{"formula": "SiC", "sg": "P-6m2", "xc": "non-SCC DFTB (tight binding)", "total energy with respect to the R3m structure [meV atom⁻¹]": 1313}